Computed values

At the LAK on r²SCAN geometries level, W-substituted β-Ga<sub>2</sub>O<sub>3</sub> (C2/m, W on Ga sites, W/(W+Ga) = 4.17 at.%, 1.6×10²¹ cm⁻³) (neutral dopant in a periodic supercell, site coordinated by 6 O, undoped r2SCAN lattice parameters, C<sub>s</sub> site symmetry, without SOC) (remark: not checked against measurements; dopant states pin the Fermi level, so the carrier count is an estimate) shows a computed mean energy of the in-gap dopant band (majority spin, VBM = 0) of 3.03 eV, a computed lower edge of the majority-spin in-gap impurity band relative to the VBM of 2.97 eV, a computed upper limit of the majority-spin band of impurity gap states above the valence-band maximum (VBM) of 3.07 eV, an in-gap impurity band filling (majority spin) of 100 %, a fraction of the majority-spin in-gap impurity band localized on W of 80 % and a combined contribution of the sites adjacent to the W dopant to the spin-majority defect band in the gap of 9 %.
At the r2SCAN level, nitrogen-doped 4H-SiC (P6_3mc) with [N_Si] = 7.6×10²⁰ cm⁻³ (1.56% of that sublattice) (uncharged dopants in a regular array, each on a quasi-cubic site next to 4 carbon atoms, r2SCAN lattice as before doping, mirror-only site symmetry, SOC ignored) (remark: not checked against measurements; another form is close in energy, and other methods may prefer it) shows a computed mean energy of the in-gap dopant band (majority spin, VBM = 0) of 0.85 eV, a computed lower edge of the majority-spin in-gap impurity band relative to the VBM of 0.72 eV, a computed upper limit of the majority-spin band of impurity gap states above the valence-band maximum (VBM) of 0.91 eV, an in-gap impurity band filling (majority spin) of 100 %, a fraction of the majority-spin in-gap impurity band localized on N of 35 % and a combined contribution of the sites adjacent to the N dopant to the spin-majority defect band in the gap of 31 %.
At the LAK on r²SCAN geometries level, SnO2 (P42/mnm) with W on 2.08% of the Sn sites (5.7×10²⁰ cm⁻³) (periodic array of neutral dopants, at the undoped r2SCAN lattice, no spin-orbit coupling) (remark: not checked against measurements) shows a computed mean energy of the in-gap dopant band (majority spin, VBM = 0) of 1.42 eV, a computed lower edge of the majority-spin in-gap impurity band relative to the VBM of 1.41 eV, a computed upper limit of the majority-spin band of impurity gap states above the valence-band maximum (VBM) of 1.42 eV, an in-gap impurity band filling (majority spin) of 100 %, a fraction of the majority-spin in-gap impurity band localized on W of 70 % and a combined contribution of the sites adjacent to the W dopant to the spin-majority defect band in the gap of 10 %.
At the LAK on r²SCAN geometries level, 4H-SiC (P63mc) with N on 6.25% of the Si sites (3.0×10²¹ cm⁻³) (periodic array of neutral dopants, site beside 4 C (quasi-cubic), at the undoped r2SCAN lattice, site symmetry m, no spin-orbit coupling) (remark: not checked against measurements; another form is close in energy, and other methods may prefer it; the valence band edge is ill-defined) shows a computed mean energy of the in-gap dopant band (majority spin, VBM = 0) of 0.85 eV, a computed lower edge of the majority-spin in-gap impurity band relative to the VBM of 0.55 eV, a computed upper limit of the majority-spin band of impurity gap states above the valence-band maximum (VBM) of 1.14 eV, an in-gap impurity band filling (majority spin) of 100 %, a fraction of the majority-spin in-gap impurity band localized on N of 32 % and a combined contribution of the sites adjacent to the N dopant to the spin-majority defect band in the gap of 37 %.
According to TASK on r²SCAN geometries, Ga-doped 4H-SiC (P6₃mc, 1.0×10²¹ cm⁻³, 2.08% of C sites substituted) (periodic supercell, dopant charge state q = 0, h site next to 4 Si, undoped r2SCAN cell parameters, site point group 3m, SOC not included) (remark: not checked against measurements; another form is close in energy, and other methods may prefer it; the valence band edge is ill-defined) has a computed mean energy of the in-gap dopant band (majority spin, VBM = 0) of 0.72 eV, a computed lower edge of the majority-spin in-gap impurity band relative to the VBM of 0.62 eV, a computed upper limit of the majority-spin band of impurity gap states above the valence-band maximum (VBM) of 0.85 eV, an in-gap impurity band filling (majority spin) of 100 %, a fraction of the majority-spin in-gap impurity band localized on Ga of 30 % and a combined contribution of the sites adjacent to the Ga dopant to the spin-majority defect band in the gap of 23 %.
According to r2SCAN, P42/mnm SnO<sub>2</sub> with [Mo_Sn] = 1.1×10²¹ cm⁻³ (4.17% of Sn sites) (periodic neutral impurities, r2SCAN lattice of the undoped host, spin-orbit coupling neglected) (remark: not checked against measurements; dopant states pin the Fermi level, so the carrier count is an estimate) has a computed mean energy of the in-gap dopant band (majority spin, VBM = 0) of 1.27 eV, a computed lower edge of the majority-spin in-gap impurity band relative to the VBM of 1.26 eV, a computed upper limit of the majority-spin band of impurity gap states above the valence-band maximum (VBM) of 1.27 eV, an in-gap impurity band filling (majority spin) of 100 %, a fraction of the majority-spin in-gap impurity band localized on Mo of 76 % and a combined contribution of the sites adjacent to the Mo dopant to the spin-majority defect band in the gap of 8 %.
At the HSE06 on r²SCAN geometries level, SnO2 (P42/mnm) with Nb on 6.25% of the Sn sites (1.7×10²¹ cm⁻³) (periodic array of neutral dopants, at the undoped r2SCAN lattice, no spin-orbit coupling) (remark: not checked against measurements) shows a computed mean energy of the in-gap dopant band (majority spin, VBM = 0) of 2.95 eV, a computed lower edge of the majority-spin in-gap impurity band relative to the VBM of 2.82 eV, a computed upper limit of the majority-spin band of impurity gap states above the valence-band maximum (VBM) of 3.01 eV, an in-gap impurity band filling (majority spin) of 100 %, a fraction of the majority-spin in-gap impurity band localized on Nb of 76 % and a combined contribution of the sites adjacent to the Nb dopant to the spin-majority defect band in the gap of 5 %.
According to HSE06 on r²SCAN geometries, Nb-substituted β-Ga<sub>2</sub>O<sub>3</sub> (C2/m, Nb on Ga sites, Nb/(Nb+Ga) = 4.17 at.%, 1.6×10²¹ cm⁻³) (neutral dopant in a periodic supercell, site coordinated by 6 O, undoped r2SCAN lattice parameters, C<sub>s</sub> site symmetry, without SOC) (remark: not checked against measurements; dopant states pin the Fermi level, so the carrier count is an estimate) has a computed mean energy of the in-gap dopant band (majority spin, VBM = 0) of 4.03 eV, a computed lower edge of the majority-spin in-gap impurity band relative to the VBM of 3.95 eV, a computed upper limit of the majority-spin band of impurity gap states above the valence-band maximum (VBM) of 4.07 eV, an in-gap impurity band filling (majority spin) of 100 %, a fraction of the majority-spin in-gap impurity band localized on Nb of 82 % and a combined contribution of the sites adjacent to the Nb dopant to the spin-majority defect band in the gap of 8 %.
At the TASK on r²SCAN geometries level, N-doped 3C-SiC (F-43m) with 3.7% of the Si sites substituted (1.8×10²¹ cm⁻³) (periodic impurity array (q = 0), undoped r2SCAN latt. params., site sym. 3m, w/o SOC) (remark: not checked against measurements; the valence band edge is ill-defined) shows a computed mean energy of the in-gap dopant band (majority spin, VBM = 0) of 1.10 eV, a computed lower edge of the majority-spin in-gap impurity band relative to the VBM of 0.65 eV, a computed upper limit of the majority-spin band of impurity gap states above the valence-band maximum (VBM) of 1.43 eV, an in-gap impurity band filling (majority spin) of 100 %, a fraction of the majority-spin in-gap impurity band localized on N of 35 % and a combined contribution of the sites adjacent to the N dopant to the spin-majority defect band in the gap of 35 %.
According to TASK on r²SCAN geometries, P63mc ZnO containing 1.2×10²¹ cm⁻³ of Mo_Zn substitutional defects (2.78% of Zn sites) (periodic impurity array (q = 0), undoped r2SCAN latt. params., site sym. 3m, w/o SOC) (remark: not checked against measurements; dopant states pin the Fermi level, so the carrier count is an estimate) has a computed mean energy of the in-gap dopant band (majority spin, VBM = 0) of 1.30 eV, a computed lower edge of the majority-spin in-gap impurity band relative to the VBM of 1.28 eV, a computed upper limit of the majority-spin band of impurity gap states above the valence-band maximum (VBM) of 1.33 eV, an in-gap impurity band filling (majority spin) of 100 %, a fraction of the majority-spin in-gap impurity band localized on Mo of 70 % and a combined contribution of the sites adjacent to the Mo dopant to the spin-majority defect band in the gap of 19 %.
At the LAK on r²SCAN+rVV10 geometries level, 2H-MoS2 (P63/mmc) with Br on 6.25% of the S sites (2.3×10²¹ cm⁻³) (bulk layered crystal, periodic array of neutral dopants, at the undoped r2SCAN+rVV10 lattice, no spin-orbit coupling) (remark: not checked against measurements; its carriers are neither clearly free nor bound) shows a computed mean energy of the in-gap dopant band (majority spin, VBM = 0) of 0.86 eV, a computed lower edge of the majority-spin in-gap impurity band relative to the VBM of 0.45 eV, a computed upper limit of the majority-spin band of impurity gap states above the valence-band maximum (VBM) of 1.36 eV, an in-gap impurity band filling (majority spin) of 78 %, a fraction of the majority-spin in-gap impurity band localized on Br of 10 % and a combined contribution of the sites adjacent to the Br dopant to the spin-majority defect band in the gap of 74 %.
At the r2SCAN level, InP (space group F-43m) doped with C to 1.2×10²¹ cm⁻³ (6.25% substitution of In) (periodic array of neutral dopants, at the undoped r2SCAN+rVV10 lattice, site symmetry 3m, no spin-orbit coupling) (remark: not checked against measurements; another form is close in energy, and other methods may prefer it) shows a computed mean energy of the in-gap dopant band (majority spin, VBM = 0) of 0.33 eV, a computed lower edge of the majority-spin in-gap impurity band relative to the VBM of 0.16 eV, a computed upper limit of the majority-spin band of impurity gap states above the valence-band maximum (VBM) of 0.44 eV, an in-gap impurity band filling (majority spin) of 100 %, a fraction of the majority-spin in-gap impurity band localized on C of 24 % and a combined contribution of the sites adjacent to the C dopant to the spin-majority defect band in the gap of 24 %.